DFT results

Task: estimate the r²SCAN+rVV10+SOC result for a freestanding sheet of Sn2 Te3 (space group R3̄m) (3-layer slab) (remark: doubtful).
Answer: near-Fermi-level density of states (DOS, window half-width ≈ 0.2 eV) 0.484 states/eV per atom